First-principles data

P4/mmm BaNb4O6(001) on Fm-3m MgO(100)
functional: r2SCAN+rVV10
remark: this method failed a lab check: work of separation
work of separation: 2.00 J m-2

HoRh (110) (Pm$\bar{3}$m)/Rb$_{2}$O (110) (Fm$\bar{3}$m) interface, lattice match 2
functional: r2SCAN+rVV10
remark: this method failed a lab check: work of separation
work of separation: 1.59 J m-2

Hf(0001) on MgO(001) (rock salt structure)
functional: r2SCAN+rVV10
remark: this method failed a lab check: a work of adhesion's change between two substrates
work of separation: 1.17 J m-2
work of adhesion W$_{ad}$ (at most 2γ_metal): 1.17 J m-2
Young contact angle θ$_{Y}$: 117 °

PtP$_{2}$ (110) (Pa$\bar{3}$)/Si (110) (Fd$\bar{3}$m) interface, lattice match 3
functional: r2SCAN+rVV10
work of separation: 2.74 J m-2
minimum distance across the interface d$_{min}$: 2.25 Å
potential step due to the interface dipole: -0.0248 eV

CaO$_{2}$H$_{2}$ (0001) (P$\bar{3}$m1)/MnPS$_{3}$ (001) (C2/m) interface
functional: r2SCAN+rVV10
work of separation: 0.260 J m-2
minimum distance across the interface d$_{min}$: 2.79 Å
potential step due to the interface dipole: -0.289 eV

LiZnP (110) (F$\bar{4}$3m)/AlAs (110) (F$\bar{4}$3m) interface
functional: r2SCAN+rVV10
work of separation: 1.72 J m-2
minimum distance across the interface d$_{min}$: 2.39 Å
potential step due to the interface dipole: -0.886 eV

Fm-3m LiF(100) on P-3m1 SrZn2P2(10-11)
functional: r2SCAN+rVV10
work of separation: 0.327 J m-2
minimum distance across the interface d$_{min}$: 2.66 Å
potential step due to the interface dipole: -0.800 eV

Fm-3m LaTe(100) on P63/mmc WB2(0001)
functional: r2SCAN+rVV10
work of separation: 2.23 J m-2
minimum distance across the interface d$_{min}$: 2.61 Å
contact potential difference (CPD): -3.61 eV

Pm-3n Nb3Ge(100) on P63mc BeO(10-10)
functional: r2SCAN+rVV10
remark: this method failed a lab check: work of separation
work of separation: 1.07 J m-2

Nb$_{4}$AlC$_{3}$ (0001) (P6$_{3}$/mmc)/ZnS (110) (F$\bar{4}$3m) interface
functional: r2SCAN+rVV10
remark: this method failed a lab check: work of separation
work of separation: 2.31 J m-2

Hf (0001) (P6$_{3}$/mmc)/PdGe (111) (Pnma) interface
functional: r2SCAN+rVV10
work of separation: 3.73 J m-2
minimum distance across the interface d$_{min}$: 2.66 Å
contact potential difference (CPD): -0.0592 eV

ZnF$_{2}$ (100) (P4$_{2}$/mnm)/SiGe (110) (F$\bar{4}$3m) interface
functional: r2SCAN+rVV10
work of separation: 1.39 J m-2
minimum distance across the interface d$_{min}$: 1.66 Å
potential step due to the interface dipole: 0.343 eV

PtSe$_{2}$ (0001) (P$\bar{3}$m1)/Li$_{2}$Te (111) (Fm$\bar{3}$m) interface
functional: r2SCAN+rVV10
remark: this method failed a lab check: work of separation
work of separation: 0.316 J m-2

YOF (0001) (R$\bar{3}$m)/La$_{2}$O$_{3}$ (0001) (P$\bar{3}$m1) interface
functional: r2SCAN+rVV10
work of separation: 1.55 J m-2
minimum distance across the interface d$_{min}$: 2.38 Å
potential step due to the interface dipole: 1.32 eV

CaO (100) (Fm$\bar{3}$m)/CaO$_{2}$ (001) (I4/mmm) interface, lattice match 2
functional: r2SCAN+rVV10
work of separation: 0.510 J m-2
minimum distance across the interface d$_{min}$: 2.44 Å
potential step due to the interface dipole: -0.316 eV

HfGeO$_{4}$ (001)/Rh (001) interface
functional: r2SCAN+rVV10
remark: this method failed a lab check: a work of adhesion's change between two substrates
work of separation: 1.59 J m-2
work of adhesion W$_{ad}$ (at most 2γ_metal): 1.59 J m-2
Young contact angle θ$_{Y}$: 119 °